SbSe5Ta [I4mm, No. 107] / r2SCAN (remark: doubtful: it includes the strain energy of another functional's geometry) / E_f: 0.03 eV atom⁻¹